compound  space group  system  theory  result
Ge9C  Cm, no. 8  neutral native germanium interstitial (Ge_{i}), 30-atom cell, Ge-rich  PET-OMat-S (machine-learned potential)  formation energy 1.44 eV
Zr2O  P42/mnm  (001) surface, 9.8 Å film  vdW-DF3-opt2  E_vac − EF 3.60 eV
IrMg3Ca2 (10-10)  P63/mmc, no. 194  5.1 Å film  r2SCAN  E_vac − EF 2.78 eV
GaAgMgBa  R3m, no. 160  neutral xenon interstitial defect (Xe_{i}), 32-atom cell, from the pure elements  r2SCAN  formation energy 3.32 eV